Calculated properties

## W2Ni (I4/mcm, tetragonal)
PET-OMat-S (machine-learned potential) results
elastic constant C44: 125.5 GPa
polycrystalline Poisson's ratio ν (Hill average): 0.318
isotropic aggregate V_P: 5.072 km s⁻¹
polycrystalline transverse sound velocity: 2.619 km s⁻¹
elastic Debye temperature θ_D: 359.6 K

## ErPSe4 (I41/amd)
MACE-MPA-0 (machine-learned potential) results
remark: doubtful: it relaxed to a cell whose proportions differ from the given one's by over 8%
elastic constant C44: 15.43 GPa
polycrystalline Poisson's ratio ν (Hill average): 0.330
isotropic aggregate V_P: 2.987 km s⁻¹
polycrystalline transverse sound velocity: 1.504 km s⁻¹
elastic Debye temperature θ_D: 161.5 K